formula	case	functional	remark	result
Si(111), with one H on each top Si atom, after 5.2 exchanges per nm² of H for F	one impact of a neutral 25 eV Ar atom, incident along the normal, aimed at a point 0.1 Å from the highest Si atom, on a line that passes 0.10 Å from H 1.5 Å above the top and 0.10 Å from Si at the top, slab at 0 K, depths below the host's highest atom, negative above it	r2SCAN molecular dynamics	one trajectory, not a mean	kinetic energy (KE) of the bombarding particle after 1.2 fs 25.00 eV; kinetic energy (KE) of the bombarding particle after 7.1 fs 24.89 eV; kinetic energy (KE) of the bombarding particle after 13 fs 23.95 eV; kinetic energy (KE) of the bombarding particle after 19 fs 19.60 eV; kinetic energy (KE) of the bombarding particle after 22.2 fs 15.16 eV; kinetic energy (KE) of the bombarding particle after 26.6 fs 11.36 eV
amorphous SiO2 (1.4 free OH nm⁻²)	one impact of a neutral 50 eV Ar atom, incident at 55° from the normal, on a line that passes 1.36 Å from O 3.6 Å below the top and 1.60 Å from O 4.2 Å below the top, slab at 0 K, depths below the host's highest atom, negative above it	r2SCAN molecular dynamics	the total energy wasn't well conserved; one trajectory, not a mean; a learned potential made the glass	kinetic energy (KE) of the bombarding particle after 26 fs 49.51 eV; kinetic energy (KE) of the bombarding particle after 30.2 fs 49.50 eV; kinetic energy (KE) of the bombarding particle after 55.5 fs 45.23 eV; kinetic energy (KE) of the bombarding particle after 74.7 fs 16.48 eV; kinetic energy (KE) of the bombarding particle after 85.9 fs 3.90 eV; kinetic energy (KE) of the bombarding particle after 301.3 fs 1.00 eV